Crystal  Symmetry  Case  Theory  Remark  Top optical phonon [cm-1]
TiS2  -  two-dimensional (2D) nanosheet, at the lattice parameters of TiSe2  PBEsol  without LO-TO splitting  357
In2AlAs2Sb  P3m1, no. 156  -2.4% (0001) biaxial strain, out-of-plane dimension fixed  r2SCAN  without LO-TO splitting  362